Computed values

Task: estimate the HSE06 result for a (100) thin film of Ta5Ga3 (roughly 10 Å in thickness, outermost Ga sites occupied by Al).
Answer: average DOS within approximately ±0.2 eV of the Fermi level 0.564 states/eV per atom

Q: What does HISS give for a (110) film of BaSrIn (about 14 Å thick, with La for the outermost Ba)?
A: The average DOS within approximately ±0.2 eV of the Fermi level is 1.021 states/eV per atom.

Task: estimate the HSE06 result for trigonal Pd2NiSb6(10-10) surface (P-31m, No. 162) (22.9 Å slab).
Answer: average DOS within approximately ±0.2 eV of the Fermi level 0.409 states/eV per atom

Q: What does r2SCAN give for the (100) surface of CoNi2Cu (I4/mmm) (3.5 Å film)?
A: The average DOS within approximately ±0.2 eV of the Fermi level is 1.078 states/eV per atom, the spin polarisation near the Fermi level is -70.25 % and the maximum spin magnetic moment on a single atom is 2.068 μ_B.

Q: What does PBEsol give for the (010) surface of NiCu4Al2 (Cm) (3.6 Å film) (remark: doubtful)?
A: The average DOS within approximately ±0.2 eV of the Fermi level is 0.543 states/eV per atom.

Q: What does mTASK give for tetragonal TiTaWRu(110) surface (P4mm, No. 99) (13.3 Å slab)?
A: The average DOS within approximately ±0.2 eV of the Fermi level is 0.729 states/eV per atom.

Task: estimate the LDA result for trigonal TiMo3Ga2C2 (P3m1, No. 156).
Answer: average DOS within approximately ±0.2 eV of the Fermi level 0.467 states/eV per atom

Task: estimate the EV93 result for a (100) thin film of Zn2In3 (roughly 11 Å in thickness, outermost In sites occupied by Ga) (remark: doubtful).
Answer: average DOS within approximately ±0.2 eV of the Fermi level 0.464 states/eV per atom